Computed values

Calculations on the reaction Mo(NMe2)3* + H2 → MoH(NMe2)2* + HNMe2 on TiN(111), with a full layer of O in the places of the next N, and H on one O in three, carrying the product of O-H* + Mo(NMe2)4 → O-Mo(NMe2)3* + HNMe2 (0.93 nm² cell) with optB88-vdW//r2SCAN+rVV10 (remark: not checked against measurements; the precursor's own reaction is doubtful) yield an activation barrier (from the adsorbed state) of 1.76 eV, a transition-state energy (relative to the separated reactants) of 1.60 eV and a reaction energy (from the separated reactants to the separated products) of 0.64 eV.